BaThO3 [Pnma]; DFT (r2SCAN); modulus of rigidity: 52 GPa; tensile modulus: 136 GPa
KAlBr₄ [Pnna]; r2SCAN+rVV10; density: 3.29 g cm⁻³; energy relative to competing phases: -50 meV/atom; cohesive energy per atom: 3.34 eV atom⁻¹
Sc2HfZr2Pt5 [Cmcm]; DFT (r2SCAN); net spin moment: 0.00 Bohr magnetons per atom
PbMgGe₂O₆ [R3̄]; r2SCAN+rVV10; V/N: 12.3 Å^3/atom